At the GGA-PBEsol level, AgGeNO (Pmc21) shows a polycrystalline shear wave velocity of 2.661 km s⁻¹ and a θ_D^el of 358.5 K.
According to GGA-PBEsol, Br2 I2 In1 K1 Rb2 (P2/m) has a polycrystalline shear wave velocity of 1.300 km s⁻¹ and a θ_D^el of 125.0 K.